DFT results

Crystal & Space group & Case & Method & Remark & Result \\
\hline
Ga$_4$SnSb$_2$Te & I$\bar{4}$2m & point defect $\mathrm{Na_{i}}$ & a hydrogen-like model (on r²SCAN+rVV10's band mass) & a hydrogen-like estimate & donor level below the CBM 0.00 eV; energy separation between the deepest defect level and the nearest band edge 0.00 eV \\
SrTe$_2$ & I4/mcm & - & r²SCAN+rVV10 & - & Wulff shape elongation 1; flatness of the equilibrium crystal shape 1.13; Wulff area fraction of the main facet family 44 %; area-weighted mean surface energy from the Wulff construction 0.56 J/m²; formation energy of a 5 nm nanoparticle -1.195 eV per atom; Wulff shape sphericity Ψ 0.94 \\
HfAsSe & Immm & - & r²SCAN+rVV10 & - & ρ 9.24 g cm⁻³; signed distance to the hull of all other phases (positive above) -8 meV per atom; E$_{coh}$ 5.39 eV per atom; N(E$_F$) 0.13 per eV per atom \\
BiCrO3 & Pnma & - & HSE06 (on a learned potential's structures, which DFT didn't relax again where its forces were small, with any size correction from that potential's own relaxations, and in HSE06's lattice) & here with no correction for the supercell's size & O vacancy migration barrier for 3D diffusion (HSE06) 0.93 eV \\
rock salt zinc monoxide & - & point defect $\mathrm{Be_{i}}$ & a hydrogen-like model (on r²SCAN's band mass) & a hydrogen-like estimate & donor level below the CBM 0.01 eV; energy separation between the deepest defect level and the nearest band edge 0.02 eV \\
La3Ni4P4 & Immm & - & r²SCAN & - & average volume per atom 17.3 Å³ per atom \\
Lu$_7$Nb$_8$WC$_{16}$ & P$\bar{1}$ & - & r²SCAN & - & incompressibility 229 GPa \\
Nb$_5$B$_6$ & Cmmm & (131) surface & r²SCAN & - & surface energy 2.89 J/m² \\
Ca$_7$HgGe$_{16}$O$_{40}$ & P1 & - & HSE06 & - & formation energy -2.04 eV per atom \\
alpha-elemental iron & - & (100) surface & r²SCAN & on (100) & r2SCAN N$_2$(g) dissociative chemisorption barrier 0.67 eV; DFT-r2SCAN reaction barrier for N$_2$ dissociation from the adsorbed molecular precursor 1.35 eV; E$_{TS}$ for N$_2$ dissociation in r2SCAN 0.675 eV; N$_2$ dissociated-state energy with the fragments next to each other (r2SCAN meta-GGA) -2.08 eV \\
Y$_4$IrSi$_3$ & Pmm2 & - & r²SCAN & - & calculated bandgap 0.00 eV \\
Mn$_{11}$Sn$_8$ & Pnma & (001) surface & RPBE & on (001), next to Mn and Sn & DFT-RPBE energy of side-by-side N$_2$ dissociation products 0.02 eV \\
Nb$_2$Ga$_3$Al$_3$ & P$\bar{4}$m2 & - & r²SCAN & - & net spin moment 0.00 μB/atom \\
Pb$_3$Fe$_2$Te$_2$O$_{12}$ & Cc & - & r²SCAN+U & - & ρ 7.60 g cm⁻³; signed distance to the hull of all other phases (positive above) -10 meV per atom \\
BiRuSb$_{14}$Te$_{24}$ & Cm & - & r²SCAN+rVV10 & - & ρ 6.55 g cm⁻³; signed distance to the hull of all other phases (positive above) 30 meV per atom; E$_{coh}$ 2.84 eV per atom; N(E$_F$) 0.23 per eV per atom \\
CaFePH & P4/nmm & (102) surface & RPBE & on (102), next to Ca, Fe and P & DFT-RPBE N$_2$ dissociation barrier starting from the gas-phase molecule 2.14 eV; dissociation barrier of adsorbed N$_2$ (RPBE) 2.52 eV; RPBE transition-state energy for N$_2$ dissociation 2.14 eV; DFT-RPBE energy of side-by-side N$_2$ dissociation products 1.28 eV \\